Relaxed structures from a DFT study of the reaction I* + H* → HI(g) (recombinative desorption) at two neighbouring top atoms (Si-I and Ge-H) on otherwise H-covered Si(111)

They can include metastable forms and reference structures, such as a clean host or a free molecule. Learned potentials proposed many of the starting structures, and made any amorphous part.

A slab (GeH17ISi71), relaxed in r2SCAN+rVV10 with the first 27 atoms held:
90
Lattice="11.5311 0 0 -5.7655 9.9862 0 0 0 27.5" pbc="T T F"
H 0 0 6
H 3.844 0 6
H 7.687 0 6
H -1.922 3.329 6
H 1.922 3.329 6
H 5.765 3.329 6
H -3.844 6.657 6
H 0 6.657 6
H 3.844 6.657 6
Si 0 0 7.49
Si 3.844 0 7.49
Si 7.687 0 7.49
Si -1.922 3.329 7.49
Si 1.922 3.329 7.49
Si 5.765 3.329 7.49
Si -3.844 6.657 7.49
Si 0 6.657 7.49
Si 3.844 6.657 7.49
Si 0 2.219 8.275
Si 3.844 2.219 8.275
Si 7.687 2.219 8.275
Si -1.922 5.548 8.275
Si 1.922 5.548 8.275
Si 5.766 5.548 8.275
Si -3.844 8.877 8.275
Si 0 8.877 8.275
Si 3.844 8.877 8.275
Si 0 2.218 10.624
Si 3.845 2.218 10.624
Si 7.688 2.22 10.625
Si -1.923 5.548 10.625
Si 1.923 5.549 10.624
Si 5.766 5.549 10.623
Si -3.844 8.878 10.623
Si -0.001 8.878 10.625
Si 3.845 8.877 10.624
Si 1.923 1.109 11.409
Si 5.767 1.11 11.411
Si 9.61 1.11 11.413
Si 0 4.438 11.411
Si 3.845 4.438 11.409
Si 7.688 4.439 11.41
Si -1.921 7.767 11.408
Si 1.922 7.769 11.411
Si 5.766 7.767 11.406
Si 1.924 1.109 13.762
Si 5.767 1.11 13.765
Si 9.609 1.11 13.767
Si -0.001 4.437 13.765
Si 3.847 4.439 13.76
Si 7.686 4.439 13.763
Si -1.923 7.77 13.759
Si 1.922 7.77 13.764
Si 5.77 7.771 13.758
Si 0.002 0 14.55
Si 1.924 3.329 14.544
Si -3.843 6.658 14.55
Si -0.001 6.659 14.543
Si 3.848 6.659 14.542
Si 3.845 0.001 14.551
Si 7.689 0.001 14.555
Si -1.923 3.33 14.553
Si 5.767 3.329 14.553
Si 3.845 0.002 16.902
Si 7.689 0.001 16.909
Si 1.945 3.328 16.895
Si 5.766 3.331 16.906
Si 9.588 3.343 16.902
Si -3.843 6.659 16.902
Si -0.011 6.664 16.897
Si 3.86 6.667 16.897
Si 5.769 9.964 16.899
Si 1.928 5.555 17.609
Ge -0.002 2.22 17.695
Si 3.854 2.219 17.676
Si 7.683 2.221 17.671
Si 5.771 5.548 17.673
Si -1.925 5.552 17.673
Si -3.839 8.873 17.668
Si 0.001 8.879 17.674
Si 3.845 8.877 17.674
H 0.007 2.214 19.232
H 3.845 2.213 19.171
H 7.686 2.227 19.167
H -1.928 5.558 19.168
H 5.774 5.555 19.168
H -3.842 8.873 19.164
H -0.007 8.877 19.168
H 3.859 8.875 19.169
I 1.93 5.559 20.093
